Relaxed structures from a DFT study of interstitial C near the interface of SiO2 on the polar faces of 4H-SiC (model 3)

They can include metastable forms and reference structures, such as a clean host or a free molecule. Learned potentials proposed many of the starting structures, and made any amorphous part.

A periodic cell (C92H8O62Si119), relaxed in r2SCAN:
281
Lattice="11.0972 0 0 -0.4268 11.089 0 -0.2774 0.1456 26.3739" pbc="T T T"
C 10.158 3.132 0.548
C 8.057 0.819 0.641
C 4.125 4.517 0.589
C 3.279 7.513 0.571
C 0.055 0.053 0.678
C 5.036 1.544 0.671
C 1.964 2.202 0.717
C 7.138 3.792 0.655
C 1.17 5.27 0.704
C 6.312 6.732 0.747
C 5.518 9.671 0.656
C 9.296 6.009 0.774
C 0.336 8.199 0.778
C 8.511 9.002 0.803
C 2.427 10.427 0.817
Si 9.847 1.371 1.027
Si 3.721 2.769 1.214
Si 2.874 5.769 1.244
Si 6.745 2.058 1.285
Si 0.74 3.546 1.266
Si 8.851 4.282 1.298
Si 5.85 5.002 1.291
Si -0.103 6.481 1.347
Si 8.025 7.229 1.338
Si 5.012 7.964 1.282
Si 7.188 10.204 1.348
Si 4.198 10.906 1.267
Si 2.031 8.679 1.361
Si 10.223 9.464 1.387
Si 1.622 0.56 1.579
C 9.87 1.74 2.857
C 3.709 2.774 3.144
C 6.697 2.054 3.162
C 0.775 3.564 3.175
C 8.817 4.32 3.201
C 5.843 5.001 3.182
C 2.882 5.752 3.158
C -0.089 6.448 3.23
C 7.998 7.241 3.226
C 4.977 7.937 3.18
C 2.033 8.678 3.25
C 7.097 10.098 3.22
C 4.174 10.901 3.185
C 10.191 9.355 3.272
C 1.607 0.536 3.375
C 9.165 0.87 3.651
Si 6.319 0.32 3.839
Si 0.395 1.869 3.83
Si 8.408 2.559 3.814
Si 5.422 3.273 3.794
Si 2.468 4.032 3.803
Si 10.544 4.744 3.835
Si 7.555 5.511 3.827
Si 4.567 6.221 3.819
Si 6.667 8.398 3.841
Si 3.735 9.182 3.849
Si 3.345 1.053 3.862
Si 1.606 6.952 3.858
Si 9.734 7.642 3.869
Si 0.755 9.881 3.942
Si 8.794 10.281 4.029
C 6.308 0.297 5.736
C 0.297 1.779 5.72
C 8.432 2.551 5.737
C 5.43 3.258 5.701
C 2.448 3.998 5.712
C 10.564 4.737 5.738
C 7.561 5.483 5.729
C 4.57 6.214 5.72
C 6.697 8.416 5.741
C 3.733 9.176 5.748
C 3.318 1.044 5.752
C 1.604 6.951 5.754
C 9.715 7.671 5.768
C 0.746 9.893 5.815
C 8.852 10.55 5.871
Si 9.686 1.271 6.349
Si 6.724 2.035 6.335
Si 5.854 4.983 6.341
Si 1.595 0.55 6.381
Si 3.732 2.774 6.353
Si 0.739 3.507 6.361
Si 8.854 4.258 6.36
Si 2.875 5.716 6.367
Si -0.098 6.45 6.385
Si 7.994 7.194 6.37
Si 4.994 7.929 6.372
Si 2.036 8.667 6.405
Si 7.12 10.123 6.409
Si 4.168 10.898 6.372
Si 10.153 9.367 6.462
C 9.707 1.27 8.239
C 6.713 2.019 8.224
C 3.723 2.768 8.239
C 8.865 4.254 8.243
C 5.852 4.982 8.231
C 1.591 0.551 8.281
C 0.75 3.502 8.256
C 2.872 5.717 8.261
C -0.096 6.467 8.279
C 8.004 7.2 8.255
C 4.996 7.927 8.262
C 2.027 8.669 8.297
C 10.146 9.398 8.334
C 7.133 10.129 8.284
C 4.152 10.89 8.258
Si 7.148 3.752 8.833
Si 10.979 0.052 8.928
Si 7.997 0.779 8.859
Si 4.995 1.535 8.865
Si 2.03 2.277 8.908
Si 10.134 2.996 8.865
Si 4.143 4.484 8.883
Si 1.171 5.228 8.908
Si 9.292 5.977 8.888
Si 6.297 6.707 8.87
Si 3.296 7.431 8.923
Si 8.431 8.907 8.935
Si 5.424 9.651 8.897
Si 2.446 10.4 8.909
Si 0.33 8.181 8.962
C 7.992 0.767 10.734
C 10.137 2.987 10.749
C 7.15 3.752 10.698
C 10.972 0.061 10.841
C 4.983 1.531 10.752
C 2.033 2.283 10.82
C 4.135 4.485 10.778
C 1.165 5.234 10.81
C 9.308 5.982 10.773
C 6.306 6.711 10.75
C 3.287 7.427 10.834
C 8.443 8.9 10.845
C 5.426 9.645 10.778
C 2.442 10.403 10.807
C 0.329 8.201 10.878
Si 6.71 2.019 11.284
Si 8.869 4.242 11.311
Si 5.863 4.981 11.31
Si 1.594 0.556 11.439
Si 9.655 1.289 11.427
Si 0.728 3.509 11.411
Si 8.012 7.154 11.446
Si 5.01 7.914 11.398
Si 7.141 10.135 11.393
Si 4.157 10.889 11.394
Si 3.749 2.775 11.464
Si 2.86 5.696 11.476
Si -0.096 6.471 11.471
Si 2.041 8.694 11.498
Si 10.139 9.433 11.521
C 6.704 1.997 13.095
C 8.895 4.253 13.134
C 5.845 4.986 13.127
C 1.595 0.589 13.324
C 0.698 3.516 13.293
C 5.016 7.882 13.272
C 7.128 10.111 13.268
C 4.177 10.885 13.277
C 9.602 1.299 13.354
C 3.78 2.782 13.447
C 2.854 5.676 13.438
C -0.072 6.485 13.391
C 8.016 7.11 13.373
C 2.071 8.723 13.434
C 10.144 9.46 13.486
Si 6.31 0.335 13.776
Si 0.228 1.795 13.846
Si 3.349 1.027 13.919
Si 8.272 2.653 13.863
Si 5.636 3.3 13.893
Si 10.502 4.757 13.89
Si 7.525 5.264 13.887
Si 4.622 6.139 13.868
Si 6.728 8.353 13.853
Si 2.377 3.915 14.043
Si 1.642 6.996 14.04
Si 9.706 7.683 14.024
Si 3.843 9.163 13.97
Si 8.766 10.662 14.004
Si 0.797 9.994 14.073
C 7.153 3.727 15.113
O 6.429 0.555 15.393
O 3.412 0.852 15.544
O 0.081 1.866 15.459
O 10.198 4.822 15.521
O 4.842 5.941 15.481
H 9.694 7.65 15.508
O 6.69 8.256 15.48
O 4.212 9.15 15.603
O 8.443 10.681 15.639
O 2.038 3.639 15.679
O 1.77 7.197 15.677
O 1.007 10.245 15.72
H 7.159 3.72 16.198
Si 1.003 2.648 16.526
Si 5.533 8.75 16.503
Si 7.093 11.106 16.457
Si 2.393 0.171 16.598
Si 10.502 4.882 17.106
Si 4.699 6.046 17.078
Si 1.857 6.753 17.232
O 1.695 1.447 17.344
O 6.284 9.955 17.289
O 7.895 1.209 17.462
O -0.006 3.43 17.52
O 0.576 5.876 17.503
O 3.165 5.861 17.496
O 5.19 7.536 17.515
O 5.509 4.865 17.8
O 2.727 10.537 17.812
O 9.311 5.493 18.024
O 1.829 7.855 18.416
Si 7.597 1.672 18.959
O 7.038 3.186 19.015
Si 5.724 4.107 19.209
Si 9.627 6.271 19.441
O 10.508 7.652 19.42
Si 2.584 10.536 19.425
O 4.468 3.175 19.63
O 6.527 0.685 19.689
Si 0.911 8.224 19.713
O 8.996 1.61 19.774
O 1.158 9.835 19.831
O 3.837 9.622 19.917
O 8.18 6.679 20.012
O 3.068 0.941 20.065
O 5.978 5.224 20.346
O 10.43 5.174 20.344
O 5.885 7.88 20.497
Si 3.849 2.183 20.764
Si 6.772 6.562 20.785
Si 4.782 8.938 21.036
O 1.359 7.629 21.164
Si 6.281 0.603 21.302
Si 9.054 1.698 21.381
O 5.03 1.548 21.678
O 2.922 3.051 21.756
O 9.409 3.197 21.821
Si 10.358 4.498 21.81
O 5.584 10.162 21.755
O 10.136 0.672 21.989
O 7.61 1.235 21.981
O 3.821 8.124 22.039
O 2.789 5.702 22.087
Si 2.469 7.28 22.291
O 0.692 4.14 22.443
O 7.105 6.405 22.366
Si 2.295 4.257 22.623
O 9.647 5.577 22.758
O 8.744 9.652 23.241
Si 8.261 6.014 23.416
Si 9.514 11.068 23.428
O 2.016 7.611 23.85
O -0.104 11.018 24.075
O 2.707 4.2 24.205
O 8.68 7.295 24.288
Si 8.065 8.754 24.407
O 9.043 0.845 24.452
O 7.776 4.929 24.48
O 6.459 8.632 24.508
O 7.147 2.45 24.639
O 5.283 4.151 24.589
O 5.965 11.118 24.637
O 4.078 6.423 24.744
O 3.971 9.125 24.662
Si 3.171 7.752 25.036
Si 3.921 4.84 25.096
Si 7.593 1.009 25.16
Si 6.763 3.897 25.178
Si 5.392 9.691 25.173
Si 0.868 0.372 25.52
O 1.4 1.95 25.672
H 9.937 3.477 25.845
O 8.549 9.447 25.776
O 1.786 10.529 25.755
H 4.751 1.664 25.946
H 0.843 5.433 25.979
H 6.059 6.875 26.026
H 9.051 6.182 26.06
H 0.06 8.352 26.054

A periodic cell (C92H8O62Si119, net moment 2 μB), relaxed in r2SCAN:
281
Lattice="11.0972 0 0 -0.4268 11.089 0 -0.2774 0.1456 26.3739" pbc="T T T"
C 10.177 3.148 0.331
C 7.976 0.776 0.444
C 0.079 0.02 0.545
Si 9.8 1.325 0.597
C 7.142 3.756 0.625
C 4.125 4.5 0.595
C 3.278 7.492 0.574
C 5.516 9.661 0.627
C 5.036 1.533 0.688
C 1.975 2.185 0.698
C 1.166 5.238 0.731
C 6.321 6.714 0.735
C 9.303 5.979 0.774
C 0.336 8.182 0.784
C 8.52 8.993 0.781
C 2.423 10.415 0.814
Si 3.721 2.755 1.224
Si 0.709 3.489 1.244
Si 8.876 4.22 1.235
Si 6.771 2.022 1.255
Si 5.862 4.98 1.274
Si 2.873 5.748 1.256
Si 8.038 7.214 1.322
Si 5.021 7.953 1.268
Si 7.198 10.214 1.297
Si 4.196 10.892 1.264
Si -0.099 6.463 1.358
Si 2.032 8.666 1.36
Si 10.23 9.476 1.357
Si 1.584 0.564 1.553
C 9.755 1.579 2.304
C 6.757 2.018 3.173
C 3.729 2.764 3.151
C 0.739 3.489 3.188
C 8.875 4.226 3.176
C 5.874 4.981 3.17
C 2.893 5.738 3.166
C -0.089 6.463 3.241
C 8.026 7.226 3.21
C 5.018 7.951 3.172
C 2.043 8.677 3.25
C 7.185 10.185 3.2
C 4.18 10.893 3.183
C 10.179 9.451 3.257
C 1.599 0.552 3.366
C 9.735 1.266 3.632
Si 6.317 0.306 3.836
Si 5.449 3.254 3.797
Si 2.458 4.008 3.803
Si 10.573 4.733 3.845
Si 7.595 5.479 3.809
Si 4.597 6.22 3.812
Si 6.73 8.445 3.821
Si 3.75 9.175 3.846
Si 3.344 1.047 3.858
Si 8.408 2.556 3.922
Si 1.618 6.952 3.861
Si 9.738 7.704 3.859
Si 0.769 9.899 3.934
Si 0.377 1.818 4.002
Si 8.868 10.593 3.964
C 6.315 0.301 5.739
C 5.447 3.259 5.706
C 2.467 4.008 5.719
C 7.589 5.484 5.717
C 4.598 6.222 5.714
C 6.727 8.438 5.726
C 3.748 9.177 5.746
C 3.336 1.045 5.756
C 8.417 2.547 5.807
C 10.58 4.737 5.752
C 1.619 6.957 5.756
C 9.731 7.701 5.758
C 0.765 9.912 5.816
C 8.869 10.622 5.832
C 0.368 1.803 5.86
Si 5.876 4.988 6.337
Si 1.634 0.553 6.433
Si 9.721 1.294 6.406
Si 6.716 2.031 6.375
Si 3.745 2.777 6.356
Si 0.775 3.531 6.413
Si 8.868 4.265 6.382
Si 2.897 5.727 6.365
Si -0.087 6.467 6.383
Si 8.016 7.209 6.356
Si 5.022 7.94 6.362
Si 2.048 8.675 6.405
Si 10.156 9.408 6.438
Si 7.153 10.146 6.396
Si 4.181 10.898 6.376
C 3.738 2.774 8.246
C 5.871 4.988 8.229
C 8.021 7.209 8.247
C 1.618 0.552 8.32
C 9.722 1.285 8.279
C 6.717 2.02 8.252
C 0.77 3.527 8.296
C 8.88 4.263 8.258
C 2.891 5.727 8.262
C -0.083 6.48 8.28
C 5.018 7.937 8.256
C 2.043 8.677 8.299
C 10.157 9.418 8.322
C 7.155 10.142 8.277
C 4.167 10.894 8.264
Si 7.16 3.758 8.844
Si 10.997 0.06 8.946
Si 8.01 0.786 8.878
Si 5.003 1.538 8.882
Si 2.048 2.288 8.929
Si 10.153 3.012 8.891
Si 4.16 4.492 8.886
Si 1.189 5.249 8.924
Si 9.307 5.99 8.892
Si 6.315 6.715 8.868
Si 3.315 7.441 8.922
Si 8.448 8.918 8.93
Si 5.446 9.659 8.894
Si 2.467 10.401 8.929
Si 0.34 8.197 8.957
C 8.004 0.773 10.748
C 7.163 3.759 10.708
C 6.321 6.718 10.75
C 4.993 1.537 10.766
C 2.049 2.292 10.837
C 10.151 2.998 10.768
C 4.149 4.492 10.784
C 1.18 5.249 10.823
C 9.322 5.991 10.778
C 3.303 7.436 10.835
C 8.458 8.908 10.844
C 5.443 9.652 10.779
C 2.459 10.407 10.822
C -0.111 0.068 10.855
C 0.342 8.212 10.877
Si 6.722 2.026 11.295
Si 8.881 4.252 11.321
Si 5.877 4.989 11.316
Si 9.669 1.297 11.44
Si 0.743 3.521 11.423
Si 8.026 7.163 11.447
Si 5.026 7.921 11.399
Si 7.155 10.14 11.398
Si 4.172 10.893 11.403
Si 1.61 0.562 11.45
Si 3.763 2.784 11.478
Si 2.876 5.706 11.482
Si -0.083 6.484 11.477
Si 2.054 8.699 11.503
Si 10.152 9.44 11.526
C 6.716 2.004 13.105
C 8.905 4.261 13.142
C 5.857 4.994 13.133
C 1.609 0.595 13.333
C 0.711 3.525 13.303
C 5.029 7.888 13.274
C 7.141 10.115 13.272
C 4.19 10.889 13.284
C 9.614 1.306 13.365
C 2.867 5.684 13.444
C -0.061 6.493 13.397
C 8.028 7.117 13.376
C 2.083 8.728 13.439
C 3.794 2.789 13.46
C 10.156 9.466 13.489
Si 6.322 0.338 13.779
Si 3.362 1.031 13.929
Si 0.242 1.802 13.854
Si 8.284 2.661 13.872
Si 5.649 3.308 13.903
Si 10.514 4.764 13.895
Si 7.537 5.273 13.894
Si 4.633 6.146 13.874
Si 6.74 8.358 13.857
Si 1.651 7.002 14.046
Si 9.716 7.689 14.03
Si 3.855 9.167 13.974
Si 8.779 10.666 14.008
Si 2.39 3.923 14.054
Si 0.807 9.999 14.077
C 7.164 3.737 15.122
O 6.434 0.549 15.395
O 0.095 1.871 15.467
O 10.207 4.823 15.524
O 4.848 5.945 15.487
H 9.702 7.656 15.513
O 6.7 8.255 15.483
O 3.423 0.85 15.553
O 4.221 9.149 15.608
O 8.454 10.678 15.643
O 2.052 3.646 15.689
O 1.772 7.203 15.683
O 1.009 10.25 15.724
H 7.171 3.731 16.207
Si 1.016 2.654 16.534
Si 5.543 8.748 16.506
Si 7.101 11.101 16.455
Si 2.395 0.173 16.602
Si 10.506 4.88 17.109
Si 4.699 6.049 17.083
Si 1.855 6.758 17.237
O 6.296 9.953 17.292
O 7.895 1.217 17.447
O 1.707 1.453 17.351
O 0.004 3.432 17.527
O 0.574 5.879 17.506
O 3.165 5.87 17.501
O 5.198 7.536 17.519
O 5.5 4.862 17.808
O 2.715 10.526 17.817
O 9.306 5.483 18.019
O 1.818 7.854 18.425
Si 7.586 1.666 18.944
O 7.023 3.176 19.012
Si 5.707 4.093 19.211
Si 9.613 6.257 19.439
O 10.493 7.638 19.426
Si 2.562 10.523 19.428
O 4.45 3.16 19.627
O 6.516 0.671 19.663
Si 0.893 8.214 19.72
O 8.987 1.602 19.752
O 1.134 9.826 19.836
O 3.81 9.601 19.915
O 8.161 6.66 20
O 3.049 0.927 20.07
O 10.41 5.155 20.342
O 5.966 5.198 20.359
O 5.858 7.851 20.477
Si 3.838 2.166 20.764
Si 6.756 6.544 20.777
Si 4.761 8.91 21.023
O 1.341 7.617 21.169
Si 6.271 0.575 21.276
Si 9.048 1.669 21.357
O 5.027 1.524 21.663
O 5.58 10.132 21.722
O 2.922 3.031 21.768
O 9.4 3.163 21.815
Si 10.343 4.469 21.804
O 10.133 0.635 21.943
O 7.605 1.196 21.954
O 3.806 8.101 22.034
O 2.771 5.68 22.082
Si 2.453 7.258 22.291
O 0.679 4.111 22.432
O 7.096 6.409 22.358
Si 2.279 4.237 22.625
O 9.627 5.539 22.758
O 8.792 9.604 23.219
Si 8.245 5.997 23.407
Si 9.529 11.039 23.387
O 1.999 7.58 23.852
O -0.079 11.043 24.02
O 2.675 4.189 24.211
O 8.681 7.266 24.285
O 8.989 0.794 24.378
Si 8.084 8.732 24.39
O 7.112 2.449 24.511
O 7.736 4.928 24.473
O 6.477 8.639 24.492
O 5.848 11.098 24.492
O 5.248 4.117 24.585
O 3.964 9.073 24.64
O 4.066 6.393 24.744
Si 7.483 0.979 25
Si 3.157 7.718 25.038
Si 6.739 3.867 25.142
Si 3.897 4.814 25.101
Si 5.37 9.673 25.132
Si 0.947 0.342 25.461
O 1.471 1.923 25.645
H 10.018 3.695 25.691
O 1.847 10.493 25.73
O 8.576 9.417 25.756
H 4.751 1.657 25.963
H 0.84 5.406 26.006
H 6.068 6.859 26.013
H 9.072 6.162 26.059
H 0.062 8.332 26.06

A periodic cell (C92H8O62Si119, charge +1, net moment 1 μB), relaxed in r2SCAN:
281
Lattice="11.0972 0 0 -0.4268 11.089 0 -0.2774 0.1456 26.3739" pbc="T T T"
C 10.159 3.144 0.378
C 7.958 0.798 0.463
Si 9.772 1.321 0.55
C 0.068 0.035 0.593
C 7.129 3.77 0.62
C 4.118 4.507 0.593
C 3.271 7.499 0.578
C 5.509 9.669 0.634
C 5.021 1.539 0.686
C 1.969 2.194 0.711
C 1.16 5.243 0.731
C 6.315 6.724 0.736
C 9.3 5.996 0.768
C 0.332 8.192 0.79
C 8.513 9.004 0.786
C 2.419 10.42 0.83
Si 6.743 2.04 1.246
Si 3.718 2.768 1.226
Si 8.854 4.252 1.224
Si 0.712 3.501 1.254
Si 5.85 4.992 1.272
Si 2.87 5.755 1.257
Si 8.029 7.223 1.323
Si 5.014 7.958 1.271
Si 7.187 10.216 1.304
Si 4.194 10.896 1.272
Si -0.101 6.471 1.358
Si 2.03 8.668 1.37
Si 10.22 9.47 1.376
Si 1.605 0.573 1.577
C 9.863 1.385 2.296
C 6.759 2.017 3.165
C 3.732 2.764 3.154
C 0.745 3.495 3.189
C 8.88 4.221 3.16
C 5.873 4.982 3.168
C 2.893 5.74 3.167
C -0.088 6.462 3.241
C 8.027 7.224 3.211
C 5.016 7.95 3.175
C 7.18 10.18 3.205
C 4.183 10.893 3.187
C 2.043 8.678 3.256
C 10.179 9.447 3.272
C 1.611 0.554 3.385
C 9.776 1.235 3.592
Si 6.314 0.3 3.844
Si 5.446 3.26 3.803
Si 2.47 4.014 3.812
Si 10.58 4.737 3.849
Si 7.59 5.481 3.809
Si 4.596 6.221 3.818
Si 6.725 8.434 3.83
Si 3.358 1.047 3.874
Si 8.38 2.588 3.908
Si 1.621 6.952 3.869
Si 9.739 7.695 3.871
Si 3.751 9.173 3.856
Si 0.428 1.843 4.023
Si 0.775 9.895 3.951
Si 8.848 10.547 3.984
C 6.32 0.291 5.739
C 5.459 3.251 5.706
C 2.474 4.002 5.722
C 10.589 4.731 5.748
C 7.598 5.471 5.713
C 4.604 6.215 5.717
C 6.733 8.428 5.73
C 3.345 1.04 5.764
C 8.444 2.518 5.772
C 1.625 6.952 5.76
C 9.737 7.692 5.764
C 3.753 9.171 5.751
C 0.771 9.905 5.824
C 8.875 10.611 5.836
C 0.374 1.795 5.864
Si 5.882 4.982 6.345
Si 1.646 0.543 6.447
Si 9.738 1.275 6.419
Si 6.723 2.015 6.372
Si 3.754 2.772 6.367
Si 0.785 3.53 6.424
Si 8.884 4.257 6.378
Si 2.904 5.723 6.376
Si -0.078 6.462 6.394
Si 8.022 7.199 6.366
Si 5.026 7.933 6.373
Si 2.056 8.668 6.418
Si 7.155 10.134 6.408
Si 4.187 10.889 6.388
Si 10.166 9.395 6.451
C 6.732 2.014 8.243
C 3.747 2.769 8.249
C 8.887 4.248 8.249
C 5.879 4.981 8.23
C 8.027 7.199 8.25
C 1.626 0.546 8.324
C 9.731 1.276 8.28
C 0.779 3.519 8.298
C 2.898 5.721 8.266
C -0.075 6.472 8.283
C 5.024 7.929 8.26
C 2.051 8.67 8.305
C 10.164 9.41 8.327
C 7.163 10.133 8.281
C 4.176 10.887 8.269
Si 7.168 3.751 8.848
Si 8.019 0.776 8.885
Si 5.013 1.531 8.886
Si 2.058 2.281 8.939
Si 10.162 3.003 8.897
Si 4.168 4.486 8.895
Si 1.197 5.242 8.933
Si 9.314 5.98 8.896
Si 6.322 6.708 8.876
Si 3.322 7.433 8.932
Si 8.456 8.908 8.94
Si 5.453 9.651 8.904
Si 2.476 10.393 8.94
Si -0.091 0.05 8.957
Si 0.348 8.188 8.967
C 7.171 3.751 10.708
C 8.013 0.766 10.751
C 5.004 1.531 10.766
C 2.057 2.286 10.841
C 10.159 2.99 10.77
C 4.157 4.486 10.787
C 1.188 5.242 10.827
C 9.329 5.981 10.777
C 6.329 6.711 10.753
C 3.311 7.429 10.84
C 8.465 8.9 10.848
C 5.451 9.645 10.783
C 2.467 10.4 10.827
C -0.103 0.061 10.859
C 0.35 8.205 10.881
Si 6.731 2.019 11.301
Si 8.889 4.244 11.327
Si 5.885 4.982 11.323
Si 9.677 1.29 11.448
Si 0.751 3.514 11.43
Si 5.034 7.914 11.408
Si 7.163 10.133 11.406
Si 4.181 10.887 11.411
Si 1.619 0.556 11.459
Si 3.772 2.778 11.486
Si 2.884 5.7 11.491
Si -0.075 6.476 11.484
Si 8.033 7.155 11.455
Si 2.062 8.692 11.512
Si 10.16 9.432 11.536
C 6.725 1.998 13.109
C 8.913 4.254 13.146
C 5.865 4.988 13.138
C 1.616 0.589 13.338
C 0.719 3.519 13.306
C 5.037 7.881 13.279
C 7.149 10.109 13.277
C 4.199 10.884 13.289
C 9.622 1.3 13.369
C 2.875 5.678 13.448
C -0.054 6.487 13.399
C 8.036 7.11 13.379
C 2.091 8.722 13.443
C 3.802 2.783 13.462
C 10.164 9.459 13.494
Si 6.331 0.332 13.787
Si 3.371 1.025 13.935
Si 0.249 1.796 13.861
Si 8.292 2.655 13.878
Si 5.657 3.302 13.909
Si 10.521 4.758 13.901
Si 7.545 5.266 13.9
Si 4.641 6.14 13.881
Si 6.748 8.351 13.864
Si 9.724 7.683 14.036
Si 3.863 9.162 13.981
Si 8.787 10.66 14.016
Si 2.398 3.916 14.06
Si 1.659 6.997 14.052
Si 0.816 9.993 14.085
C 7.173 3.731 15.126
O 6.447 0.547 15.401
O 0.101 1.869 15.472
O 10.211 4.817 15.527
O 4.854 5.936 15.492
H 9.71 7.65 15.518
O 6.707 8.248 15.489
O 3.431 0.845 15.557
O 4.23 9.144 15.612
O 8.463 10.673 15.649
O 2.058 3.641 15.692
O 1.779 7.199 15.686
O 1.019 10.246 15.729
H 7.178 3.726 16.211
Si 1.023 2.651 16.541
Si 5.551 8.742 16.513
Si 7.111 11.096 16.464
Si 2.404 0.17 16.609
Si 10.51 4.877 17.113
Si 4.703 6.044 17.089
Si 1.859 6.756 17.242
O 6.304 9.947 17.298
O 1.714 1.449 17.355
O 7.906 1.208 17.46
O 0.011 3.431 17.532
O 0.575 5.882 17.508
O 3.168 5.866 17.506
O 5.204 7.53 17.524
O 5.503 4.858 17.814
O 2.725 10.527 17.824
O 9.308 5.479 18.023
O 1.822 7.855 18.427
Si 7.59 1.662 18.954
O 7.023 3.17 19.021
Si 5.71 4.091 19.218
Si 9.612 6.263 19.437
O 10.492 7.642 19.423
Si 2.563 10.526 19.434
O 4.451 3.162 19.639
O 6.526 0.664 19.68
Si 0.891 8.219 19.716
O 8.988 1.606 19.772
O 1.133 9.831 19.837
O 3.808 9.603 19.93
O 8.161 6.668 20
O 3.051 0.928 20.082
O 5.971 5.197 20.367
O 10.406 5.166 20.353
O 5.855 7.853 20.487
Si 3.842 2.166 20.773
Si 6.757 6.547 20.775
Si 4.758 8.911 21.034
O 1.336 7.624 21.171
Si 6.272 0.571 21.289
Si 9.037 1.692 21.373
O 5.031 1.525 21.674
O 5.576 10.13 21.744
O 2.926 3.03 21.784
O 9.366 3.192 21.831
Si 10.337 4.48 21.81
O 10.14 0.686 21.985
O 7.608 1.185 21.982
O 3.804 8.1 22.05
O 2.757 5.683 22.092
Si 2.445 7.263 22.289
O 0.669 4.098 22.435
O 7.104 6.416 22.359
Si 2.269 4.235 22.623
O 9.645 5.554 22.782
O 8.756 9.65 23.234
Si 8.254 6.015 23.405
Si 9.515 11.07 23.409
O 1.989 7.587 23.856
O -0.101 11.041 24.061
O 2.661 4.195 24.218
O 8.681 7.291 24.286
O 9.002 0.828 24.441
Si 8.073 8.75 24.395
O 7.107 2.469 24.516
O 7.74 4.954 24.486
O 6.467 8.645 24.512
O 5.847 11.108 24.509
O 5.24 4.133 24.579
O 3.948 9.091 24.653
O 4.062 6.406 24.752
Si 7.468 1.001 25.005
Si 3.146 7.726 25.033
Si 6.73 3.894 25.131
Si 3.885 4.825 25.093
Si 5.36 9.68 25.137
Si 0.94 0.366 25.479
O 1.45 1.943 25.659
H 9.977 3.678 25.729
O 8.571 9.436 25.765
O 1.827 10.509 25.754
H 4.736 1.662 25.96
H 0.836 5.407 26.005
H 6.061 6.869 26.014
H 9.069 6.182 26.053
H 0.055 8.344 26.065
